DFT results

Calculations on WMoO6 (R3) with r2SCAN+U yield a bulk modulus B_0 of 39 GPa.

Calculations on the LiMg2(OH)2F3 (0001) surface (P3m1) (against: CdTe) with HSE06, as a correction to r2SCAN+rVV10 yield a HSE06 ionization potential of 5.83 eV and a depth of the HSE06 conduction band minimum below the vacuum level of -0.08 eV.